{"compound": "SrAg₂Si₂", "space_group": "I4/mmm", "system": "r2SCAN lattice parameters and atomic positions", "method": "r2SCAN+SOC", "ρ₀λ product along a (constant mean free path approximation) [×10⁻¹⁶ Ω m²]": 17.5, "resistivity–mean free path product for transport along c, constant-λ approximation [×10⁻¹⁶ Ω m²]": 12.5, "ρλ product (constant mean free path, from the direction-averaged conductivity) [×10⁻¹⁶ Ω m²]": 15.5}
{"compound": "two-atom system of uncharged P and Te in free space", "system": "lowest electronic state found, relative to the separated-atom limit", "method": "scalar-relativistic ωB97M-V", "remark": "not checked against measurements", "interaction potential at an internuclear distance of 2 Å [eV]": -2.259, "interaction potential at an internuclear distance of 2.2 Å [eV]": -3.024}
{"compound": "RuO₄* on Al-terminated RuAl(100)", "method": "optB88-vdW//rev-vdW-DF2", "remark": "the same calculation in rev-vdW-DF2 missed its lab check; the surface itself rearranges", "binding energy to the surface (negative if bound) [eV]": -8.34, "formation energy (reference species: Ru(s), H₂O(g), H₂(g)) [eV]": -2.25}
{"compound": "reaction Rh(CH2CHCHCH)(Cp)* → Rh(Cp)* + CH2CHCHCH* on Rh(111)", "method": "r2SCAN+rVV10//rev-vdW-DF2", "remark": "this method puts whole depositions too far uphill; the slab's lower magnetic state isn't used", "ΔE of reaction with adsorbates at infinite separation [eV]": -0.01}
{"compound": "6-atom copper nucleus on clean θ-TaN(0001) (Ta-terminated)", "system": "no chemical reaction with the support", "method": "RPBE", "remark": "the same calculation in r2SCAN+rVV10 missed its lab check; a larger cell may hold a lower, longer shape", "energy of the heaped or upright form less the flat-lying form [eV]": 1.12}
{"compound": "H interstitial in amorphous In-Zn-O (In:Zn = 1:5)", "system": "average of 4 sites, each surrounded by 1 In + 1 Zn", "method": "HSE06", "remark": "a learned potential made the glass; probably too shallow; leaves out levels buried in the valence band", "EKS(H, occupied) − EC at charge state -1 [eV]": -1.57}
{"compound": "gaseous Nb(vinyl)F4", "system": "name: tetrafluoro(vinyl)niobium", "method": "ωB97X-D3(BJ)", "center–ligand internuclear distance R(Nb–C) [Å]": 2.111, "shortest central atom–ligand distance d(Nb–F) [Å]": 1.845, "largest Nb–F separation between centre and ligand [Å]": 1.873, "smallest ∠(C–Nb–F) [degrees]": 85, "maximum bond angle θ(C-Nb-F) [degrees]": 117, "narrowest F–Nb–F angle [degrees]": 92}
{"compound": "porous organosilicate glass (SiCOH) with two methyl groups to three Si (modelled as Si27C18O45H54)", "system": "reaction Si-O + HF → Si-F + H-O of one molecule with one Si-O bond, at one 1.62 Å bond picked as typical, with the attacked Si bonded to 3 O and 1 C, and the leaving O to 2 Si at an angle of 139° to the bond", "method": "PBE0-D3(BJ) on r2SCAN+rVV10 geometries", "remark": "barely checked against measurements; the glass is a bond-switching model; probably about 0.2 eV too low, to judge by coupled cluster on molecules; the highest of 2 saddles", "transition state energy ETS (referenced to the free gas and pristine glass) [eV]": 1.05, "reaction barrier measured from the molecule's most stable state beside the bond [eV]": 1.50}
{"compound": "acetylacetone (enol) adsorbed on bare β-Ga2O3(010)", "system": "coverage 0.73 per nm², reacted: split into C5H7O2 (on Ga) and H (on O), 1 O-H bond opened", "method": "r2SCAN+rVV10", "remark": "the surface is metastable, as it has a lower form; other products may be lower", "adsorption energy with surface reaction, referenced to the gas-phase molecule (exothermic negative) [eV]": -3.34}
{"compound": "diamond cubic Si", "system": "substitutional Al next to substitutional N (Al_Si–N_Si), lowest-energy configuration for each charge state", "method": "DD-r2SCAN", "lowest eigenvalue of the elastic dipole tensor in charge state 0 (positive for lattice expansion) [eV]": -14.1, "intermediate eigenvalue of the elastic dipole tensor in charge state 0 (positive for lattice expansion) [eV]": -14.1, "P1 in the 0 charge state (elastic dipole principal values ordered P1 ≥ P2 ≥ P3, positive for dilatation of the crystal) [eV]": -12.9}
{"compound": "a shorted capacitor of polar (Pca21) ZrO2 (001) between W(110) electrodes", "system": "8 cation planes thick, bcc W strained to fit the film, abrupt single-domain model, polarization counted from cubic fluorite", "method": "TASK on r2SCAN+rVV10 geometries", "remark": "the same calculation in r2SCAN+rVV10 missed its lab check; includes any change in the interface's bonding", "electron barrier change ΔΦn upon polarization switching (away from the electrode minus toward it) [eV]": -0.16}
{"compound": "two-atom system of uncharged He and Co in free space", "system": "interaction energy as a fraction of the bare internuclear repulsion, lowest state identified", "method": "scalar-relativistic r2SCAN", "remark": "not checked against measurements; r2SCAN's free Co atom has a configuration that isn't the lowest in CCSD(T)", "V(r)/[Z₁Z₂e²/(4πε₀r)] at a separation of 0.45 Å": 0.0941, "V(r)/[Z₁Z₂e²/(4πε₀r)] at a separation of 0.5 Å": 0.0765, "V(r)/[Z₁Z₂e²/(4πε₀r)] at a separation of 0.6 Å": 0.0520, "V(r)/[Z₁Z₂e²/(4πε₀r)] at a separation of 0.7 Å": 0.0357, "V(r)/[Z₁Z₂e²/(4πε₀r)] at a separation of 0.8 Å": 0.0242, "V(r)/[Z₁Z₂e²/(4πε₀r)] at a separation of 0.9 Å": 0.0161}
{"compound": "amorphous In-Ga-Zn oxide (In:Ga:Zn = 3:1:1)", "system": "In atom (neighbours O at 2.02, 2.05, 2.09 and 2.14 Å; nearest metal In at 3.14 Å; 2.15 Å from the defect) at an O vacancy (charge +1; the missing O was bonded to 4 In; nearest metals In at 2.2 Å, In at 2.2 Å, In at 2.3 Å, In at 2.3 Å and Ga at 3.8 Å)", "method": "LAK on r2SCAN geometries", "remark": "not checked against measurements; a learned potential made the glass; it may ionize in a larger cell; the isotropic part lacks core polarization; this form is never the stable one in HSE06", "A_iso(¹¹⁵In) [MHz]": 59.0, "weakest principal hyperfine coupling to the indium-115 nucleus [MHz]": 53.0, "¹¹⁵In hyperfine interaction along the principal axis of second-strongest coupling [MHz]": 53.0, "principal hyperfine parameter Aii of ¹¹⁵In (largest in magnitude) [MHz]": 70.0}
{"compound": "Al3Ti", "space_group": "I4/mmm", "system": "(101) surface, outer planes as cut: Al/Ti/Al/Al at depths of 0.0/0.9/1.8/2.6 Å, axes: 3.8 × 3.8 × 8.6 Å", "method": "RPBE//rev-vdW-DF2", "remark": "not checked against measurements", "workfunction [eV]": 4.3}
{"compound": "TiCl₄ on a-HfO₂ with 6.7 F per nm²", "system": "molecular adsorption, coverage 0.84 nm⁻²", "method": "RPA+rSE@PBEsol//r2SCAN+rVV10", "remark": "not checked against measurements; one small patch, and a learned potential made the glass; the surface is metastable, as it has a lower form; a bond of the surface opens", "ΔE_ads (negative means binding) [eV]": -1.46}
{"compound": "180-degree domain wall lying in (010) in ferroelectric Pca21 ZrO₂", "system": "tetragonal mode keeps its sign, polar-layer registry maintained, lattice strain of 0% in a and -3% in b, normal to the polar direction", "method": "LDA on r2SCAN+rVV10 geometries", "remark": "not checked against measurements", "domain-wall energy [mJ/m²]": 450.9, "barrier for the whole wall to move one step, with oxygen staying in its cation tetrahedron [mJ/m²]": 0.0}
{"compound": "clean (010) face of orthorhombic NiSi (Pnma, shortest axis b)", "system": "Si atom (bonded to 3 Cl and Si; one of 2 alike) of intact adsorbed Si2Cl6, coverage = 0.89/nm2", "method": "r2SCAN ΔSCF on r2SCAN+rVV10 geometries", "remark": "not checked against measurements; the thin slab distorts; the surface is metastable, as it has a lower form; at best metastable, as a reacted form is lower", "ΔBE(Si 2p3/2) vs. Si bonded to 3 Cl and Si in Si₂Cl₆(g) after adding Φ of the adsorbate-free surface [eV]": -1.33, "initial-state (IS) contribution to the Si 2p3/2 core-electron binding energy (CEBE) shift from Si coordinated by 3 Cl and one Si in gaseous Si₂Cl₆, corrected by adding the adsorbate-free substrate's work function [eV]": 0.66, "final-state contribution ΔE_final to the Si 2p3/2 BE shift from Si bonded to 3 Cl and Si in gaseous Si₂Cl₆ (vacuum-referenced by adding the adsorbate-free surface's work function) [eV]": -1.99}
{"compound": "reaction CH₂NC* → CH₂* + CN* on Si-terminated MnP-type RhSi(011) (axes b < a < c)", "method": "rev-vdW-DF2", "dTS(N-C), breaking bond [Å]": 2.42, "ν‡ (magnitude of the imaginary frequency, fixed slab) [cm^-1]": 195, "net QTAIM charge on the adsorbate in the transition state [e]": -1.08, "ZPE difference between transition state and initial state [eV]": -0.12}
{"compound": "bare CoSi2(111), ending in a Si-Co-Si trilayer", "system": "reaction SiMe3(NMe2) → SiMe3* + NMe2* (SiMe3(NMe2) = (dimethylamino)trimethylsilane), 1.10 nm² cell", "method": "RPBE//r2SCAN+rVV10", "remark": "not checked against measurements", "E(adsorbed products) − E(separated reactants) [eV]": 1.00}
{"compound": "hydrogenated amorphous SiCN with 21 atomic percent hydrogen (simulated as Si₄₆N₃₂C₂₆H₂₈)", "system": "reaction Si-C + HF → Si-F + H-C of one molecule with one Si-C bond, at one 2.03 Å bond picked for a low transition state, with the attacked Si bonded to 2 N and 2 C, and the leaving C to 4 Si at angles of 112°, 121° and 131° to the bond, in the product", "method": "r2SCAN+rVV10", "remark": "the glass is a bond-switching model", "attacked-Si Bader charge [e]": 3.03, "Bader effective charge of the departing C atom [e]": -1.92, "net atomic charge of the molecule's F from Bader analysis [e]": -0.88, "Bader charge on the transferred H atom [e]": -0.07}
{"compound": "amorphous InGaZnO4 of low density (5.53 g/cm³)", "system": "O atom (bonded to 1 In and 2 Zn; 3.46 Å from the defect) at an O vacancy holding one H (charge +1; as H on metal; the missing O was bonded to 1 In and 2 Zn; nearest metals Zn at 1.5 Å, Zn at 1.6 Å, In at 2.5 Å, Ga at 2.9 Å and Zn at 3.4 Å)", "method": "r2SCAN", "remark": "not checked against measurements; a learned potential made the glass; without the cell's charged background, about 0.2 eV higher per unit of positive charge; with the core hole its sign may differ", "initial-state ΔBE(O 1s) vs. the O mean in the defect-free film [eV]": -0.22, "initial-state O 1s core-level binding energy shift relative to the same atom in the defect-free structure [eV]": -0.08}
{"compound": "β-phase Ga₂O₃ (C2/m) at a doping level of 3.2×10²¹ cm⁻³ (Ce substituting for 8.33% of the Ga atoms)", "system": "ordered neutral dopants, site CN = 6 (O neighbors), undoped-host lattice (r2SCAN), w/o SOC", "method": "TASK on r2SCAN geometries", "remark": "the same calculation in HSE06 missed its lab check; dopant states pin the Fermi level, so the carrier count is an estimate", "a-axis optical effective mass of the pure host with the Fermi level rigidly shifted to give the same electron density [m_0]": 0.369, "b-axis optical mass m*_opt (undoped host, rigid bands, same electron concentration) [m_0]": 0.357, "Drude optical mass along a × b for the undoped host bands rigidly filled with the same number of conduction electrons [m_0]": 0.348}
{"compound": "CoCp2 adsorbed on Si0.5Ge0.5(100)-(2×1), with one H on each dimer atom", "system": "coverage 0.82 per nm², intact", "method": "r2SCAN+rVV10", "remark": "the gap nearly closes, so it's sensitive to the cell and method; one random arrangement of the alloy", "shortest nonbonded Co···H distance between adsorbate Co and surface H [Å]": 3.29, "largest change in Co–C bond distance upon adsorption [Å]": 0.061, "maximum change in C–C bond length upon adsorption [Å]": -0.032}
{"compound": "amorphous Si₃N₄ surface with 4.3 NH₂ nm⁻² and 4.3 NH nm⁻²", "system": "reaction N-H* + Ru(EtCp)(NC4H4) → N-Ru(EtCp)* + pyrrole (Ru(EtCp)(NC4H4) = (ethylcyclopentadienyl)(pyrrolyl)ruthenium) at a full inhibitor layer of acetylacetone (enol) (bound by Hacac + NH2* → C5H7O2* + NH3; 3.4 per nm²), less one molecule per cell,, 1.16 nm² supercell, gas pressure 10 Pa", "method": "transition-state theory on HSE06-D3(BJ)//r2SCAN+rVV10", "remark": "not checked against measurements; its edge-sharing tetrahedra may be unusually reactive; one patch of a glass that a learned potential made; the slab has a lower form; with estimated vibrations", "Arrhenius activation energy of the surface reaction starting from the adsorbed state at 250 °C [eV]": 2.57, "base-10 logarithm of the unimolecular rate constant from the adsorbed state in s⁻¹ at 250 °C": -12.5, "lg(k_rev/s⁻¹), T = 250 °C": 9.8, "log10 of the reaction probability per surface collision at 250 °C": -23.7}